DFT results

Within HSE06, I substituting for Se (site 4 of 4) in Pb5Sn2Se7 in C2/m (1 in 14) (remark: doubtful) is found to have an energy of substitution of 0.72 eV.

Within HSE06, a (112̄0)-oriented surface of rubidium hydrosulfide in R3m, No. 160 (12.9 Å thick film) is found to have an E_surf of 0.18 J/m2.

Ge replacing Si (Ge_Si) (next to 6 Co, 1 Fe and 6 Si) in FeCo₃Si₄ in R3, No. 146 (substitution level 1/16) was studied in r2SCAN (remark: doubtful), where its net magnetic moment of the simulation cell (spin only) equals 6.258 μB.

Within HSE06+D3(BJ), an isolated sheet of Nb₂MoTe₆ in C2/m, No. 12 (thickness 1 layer) is found to have a calculated band gap E_g of 0.00 eV.

MgHgZn₂SeS₃ in Cm, No. 8 was studied in HSE06, where its incompressibility equals 62 GPa.

Cd₃SnTe₄ in Pm3̄m, No. 221 was studied in LAK, where its E_f equals -0.33 eV/atom.

Within r2SCAN, a (1 0 0)-oriented surface of Ba₂InO₃Cl in P4/nmm, No. 129 (8.4 Å thick film) is found to have an E_surf of 0.75 J/m2.

Within HSE06, a (112̄0)-oriented surface of BaOsF₆ in R3̄m, No. 166 (3.8 Å thick film) is found to have a calculated band gap E_g of 2.23 eV.

Within r2SCAN+D3(BJ)-ATM+SOC, hexagonal tungsten carbide is found to have a density of states within about 0.4 eV of the Fermi energy of 0.142 states/eV per atom.

A (0 1 0)-oriented surface of ZrNi₅B₂ in Immm, No. 71 (15.2 Å thick film) was studied in HSE06 (remark: doubtful: it includes the strain energy of another functional's geometry), where its E_surf equals 2.39 J/m2.

Within HSE06, a neutral vacancy on the Ge sublattice (V_Ge) (next to 1 Ge and 4 Ru) in La₂Ru₃RhGe₄ in P4̄m2, No. 115 (30-atom supercell, referenced to the pure elements) (remark: doubtful: it includes the strain energy of another functional's geometry) is found to have a defect formation enthalpy ΔH_f of 4.79 eV.

Within r2SCAN-L, Ru₃CoAl₄ in P4/mmm, No. 123 is found to have a density of states within about 0.4 eV of the Fermi energy of 0.696 states/eV per atom.

Within GAM, a (0 1 0)-oriented surface of MgPdGa in Pnma, No. 62 (6.3 Å thick film) is found to have a work function of 3.92 eV.

Within PBEsol, a (0 1 0)-oriented surface of Rb₂BaSn₂Se₄ in C2/m, No. 12 (8.5 Å thick film) is found to have an E_surf of 0.28 J/m2.

Zr₂CoGe₂ in C2/m, No. 12 was studied in SevenNet-l3i5 (machine-learned potential), where its E_f equals -0.77 eV/atom.

CaLaY₂C₈ in Imma, No. 74 was studied in r2SCAN, where its density of states within about 0.4 eV of the Fermi energy equals 0.220 states/eV per atom and its energy of mixing ΔE_mix (reference states: LaYC₄ and CaYC₄, both in space group P4/nmm) equals 0.904 meV per atom.

Within r2SCAN, W2SO5 in P4mm is found to have a calculated band gap E_g of 0.87 eV.

A (101̄0)-oriented surface of Mo₂CrRuN₄ in P3̄m1, No. 164 (12.2 Å thick film) was studied in PBEsol (remark: doubtful), where its density of states within about 0.2 eV of the Fermi energy equals 0.680 states/eV per atom, its spin polarisation near the Fermi level equals 3.45 % and its highest spin magnetic moment among all atomic sites equals 1.414 μB.

A (1 1 0)-oriented surface of cubic magnesium germanide (9.0 Å thick film) was studied in HSE06, where its calculated band gap E_g equals 0.77 eV. When bulk Mg2Ge (Fm-3m) is measured, the band gap is 0.57 eV (0 K, indirect).

Within PET-OMat-S (machine-learned potential), a (1 0 0)-oriented surface of YbMn₂Ge₂ in I4/mmm, No. 139 (7.8 Å thick film) is found to have an E_surf of 1.63 J/m2.

A neutral vacancy on the Ga sublattice (V_Ga) in BaZn₃Ga₄ in P4/mmm, No. 123 (32-atom supercell, referenced to the pure elements) was studied in r2SCAN+SOC (remark: doubtful: it includes the strain energy of another functional's geometry), where its defect formation enthalpy ΔH_f equals 1.26 eV.

Zn replacing Li (Zn_Li) in LiSrBi in P4/nmm, No. 129 (substitution level 1/8) was studied in PBEsol, where its energy of substitution equals 1.24 eV.

Within r2SCAN, V₄MoCr₃ in Pmmm, No. 47 is found to have a density of states within about 0.4 eV of the Fermi energy of 0.960 states/eV per atom.

Within PET-OMat-S (machine-learned potential), Sb replacing As (Sb_As) in GeAs₂Te₄ in R3̄m, No. 166 (substitution level 1/8) (remark: doubtful: it includes the strain energy of another functional's geometry) is found to have an energy of substitution of -0.21 eV.